| formula | symmetry | system | method | cleavage energy [J/m²] |
|---|---|---|---|---|
| HfPtSSe3 | Cm, no. 8 | sheet, thickness of 4 layers | PBE+D3(BJ) | 0.5 |